BaSrTi2O6 (space group Amm2), -1.5% uniaxial strain along [010] by PBE -> maximum distance from Ba to its first-shell neighbors 2.947 Å, average transverse strain 1.037 %